Computed values

With r2SCAN+rVV10, we obtain for CsRb2Ca2Br7 (space group I4/mmm) an energy separation ΔE to the next valence band of 0.00 eV. With r2SCAN+rVV10, we obtain for Ca₂CdSb₂ (space group Pnma, No. 62) an energy separation ΔE to the next valence band of 0.11 eV. With r2SCAN+rVV10, we obtain for Li₂AgAuI₄ (space group I4̄2m, No. 121) an energy separation ΔE to the next valence band of 0.00 eV. Calculations on WMo2Se2S4 (space group P-6m2) with r2SCAN+rVV10 yield an energy separation ΔE to the next valence band of 0.21 eV. With r2SCAN+rVV10, we obtain for Rb3Bi2ScSe6 (space group C2/m) an energy separation ΔE to the next valence band of 0.34 eV. With r2SCAN+rVV10, we obtain for KThBr₅ (space group Cmcm, No. 63) an energy separation ΔE to the next valence band of 0.00 eV. With r2SCAN, we obtain for CsNbWO6 (space group Imma) an energy separation ΔE to the next valence band of 0.00 eV. With r2SCAN, we obtain for Na₃In₂RhO₆ (space group C2/m, No. 12) an energy separation ΔE to the next valence band of 0.01 eV. With r2SCAN+rVV10, we obtain for Ba₂In₂Se₅ (space group Pbca, No. 61) an energy separation ΔE to the next valence band of 0.00 eV. With r2SCAN+rVV10, we obtain for BaSr2CdBr8 (space group P2/m) an energy separation ΔE to the next valence band of 0.06 eV. Calculations on In2GeF6 (space group P-3m1) with r2SCAN yield an energy separation ΔE to the next valence band of 0.00 eV. With r2SCAN+rVV10, we obtain for Rb3CeSm3Se8 (space group R-3m) an energy separation ΔE to the next valence band of 0.00 eV. With r2SCAN+rVV10, we obtain for C₈H₁₆Br₄S₂Te (space group P2₁/c, No. 14) an energy separation ΔE to the next valence band of 0.00 eV. With r2SCAN, we obtain for LaPaSi2O8 (space group I-4m2) an energy separation ΔE to the next valence band of 0.00 eV. Calculations on RbInI₄ (space group R3c, No. 161) with r2SCAN+rVV10 yield an energy separation ΔE to the next valence band of 0.00 eV. Calculations on Rb₂InGaF₆ (space group R3̄, No. 148) with r2SCAN yield an energy separation ΔE to the next valence band of 2.98 eV.